revTPSS gives AlRu₇ (Fm3̄m, cubic) (remark: doubtful) a density of states within about 0.2 eV of the Fermi level of 1.158 states/eV per atom.
DFT (LDA) predicts that Hf5Cr (Cmmm) has a density of states within about 0.2 eV of the Fermi level of 1.202 states/eV per atom.
DFT (PBEsol) gives ε-tricobalt nitride a density of states within about 0.2 eV of the Fermi level of 1.214 states/eV per atom, a spin polarisation near the Fermi level of -42.70 %, a largest spin moment on one atom of 0.842 μB, a magnetocrystalline anisotropy (positive for an easy axis) of 0.065 meV/atom, a magnetocrystalline anisotropy per volume (positive for an easy axis) of 1.130 MJ/m³ and an orbital moment of the most magnetic element of 0.028 μB.
HISS gives AuCaIr (Imma, orthorhombic) (remark: doubtful: the k-mesh, or the interpolation on it, may be too coarse) a density of states within about 0.2 eV of the Fermi level of 0.454 states/eV per atom.
rSCAN predicts that OSSb (I4/mmm, tetragonal) (lattice parameters set to BiSO values) has a density of states within about 0.2 eV of the Fermi level of 0.096 states/eV per atom.
DFT (PBEsol) gives ordered NiGe₀.₅Si₀.₅ (Pmc2₁, orthorhombic) (+1.6% axial strain in the [100] direction) (remark: doubtful: the k-mesh, or the interpolation on it, may be too coarse) a density of states within about 0.2 eV of the Fermi level of 0.264 states/eV per atom.
DFT (PBEsol) gives BaPPt₂ (I4₁/amd, tetragonal) ((110) plane strained biaxially by +1.5%) a density of states within about 0.2 eV of the Fermi level of 0.344 states/eV per atom, an energy relative to the unstrained cell of 3.839 meV/atom and a mean in-plane stress, positive in tension of 1.617 GPa.
DFT (r2SCAN) predicts that Pd8Te (I4/mmm) has a density of states within about 0.2 eV of the Fermi level of 1.008 states/eV per atom.
hybrid DFT (HSE06) gives AlFe₂Mn (P4/mmm, tetragonal) (lattice parameters set to MnFe₂Ga values) a density of states within about 0.2 eV of the Fermi level of 0.448 states/eV per atom, a spin polarisation near the Fermi level of -39.11 % and a largest spin moment on one atom of 3.910 μB.
BLYP gives Pt₆SbSi (P4/mmm, tetragonal) a density of states within about 0.2 eV of the Fermi level of 0.692 states/eV per atom.
DFT (r2SCAN) gives CdCo₂RhSc₄ (R3̄m, rhombohedral) a density of states within about 0.2 eV of the Fermi level of 0.663 states/eV per atom, a spin polarisation near the Fermi level of -7.25 % and a largest spin moment on one atom of 1.528 μB.
DFT (LDA) predicts that PuGa (I4/mmm) (+2.25% uniaxial strain along [110]) (remark: doubtful: it relaxed to a cell whose proportions differ from the given one's by over 8%) has a density of states within about 0.2 eV of the Fermi level of 1.991 states/eV per atom, a spin polarisation near the Fermi level of 61.92 %, a largest spin moment on one atom of 4.651 μB, an energy relative to the unstrained cell of 2.961 meV/atom and a uniaxial stress, positive in tension of 2.011 GPa.
DFT (PBEsol) predicts that Co₃RuTa₂ (R3̄m, rhombohedral) has a density of states within about 0.2 eV of the Fermi level of 1.474 states/eV per atom.
DFT (r2SCAN) predicts that BiSc₄SnTe₂ (P2/m, monoclinic) has a density of states within about 0.2 eV of the Fermi level of 0.337 states/eV per atom.
r2SCAN+rVV10 gives Ag3InSnBi (R3) (remark: doubtful) a density of states within about 0.2 eV of the Fermi level of 0.285 states/eV per atom.
WC gives AuAgIn2 (P3m1) a density of states within about 0.2 eV of the Fermi level of 0.409 states/eV per atom.